Computed values

optB88-vdW//rev-vdW-DF2 gives the reaction SiH4* + Cl* → SiH3* + HCl* on Mo/Si-terminated tetragonal MoSi2(110) (remark: not checked against measurements) a ΔE_rxn (species adsorbed separately) of 1.21 eV.
LAK on r2SCAN geometries gives an O atom (bonded to 1 In, 1 Ga and 2 Zn; 3.05 Å from the defect) at an O vacancy (charge 0; the missing O was bonded to 1 In and 2 Ga; nearest metals In at 1.6 Å, Ga at 1.6 Å, Ga at 2.5 Å, Ga at 3.3 Å and Ga at 3.6 Å) in reduced-density amorphous InGaZnO4 (ρ = 4.75 g cm⁻³) (remark: such values missed their lab check; a learned potential made the glass; includes a lasting rearrangement of the glass) a ¹⁷O quadrupolar coupling constant C_Q of 2.42 MHz.
LAK on r2SCAN geometries gives a Zn atom (bonded to 5 O at 1.94 to 2.23 Å) in amorphous gallium zinc oxide with an atomic Ga:Zn ratio of 2:1 (quenched sample no. 1, free of defects) (remark: such values missed their lab check; a learned potential made the glass) a ⁶⁷Zn NQCC (C_Q) of -16.9 MHz.
r2SCAN meta-GGA predicts that B on the Si site adjacent to P on the Si site (B_{Si}–P_{Si}) in alpha-quartz SiO2 (q = 0) has a Bader effective charge of an individual Si atom at a distance of 3.2 Å from the defect center of 3.23 e, a Bader effective charge of an individual Si atom at a distance of 3.5 Å from the defect center of 3.24 e, a Bader effective charge of an individual Si atom at a distance of 3.6 Å from the defect center of 3.23 e, a 2-atom average of the Si net atomic charge (Bader) at 3.9 Å from the defect center of 3.23 e, a Bader effective charge of an individual Si atom at a distance of 4.7 Å from the defect center of 3.23 e and a Bader effective charge of an individual O atom at a distance of 4.8 Å from the defect center of -1.61 e.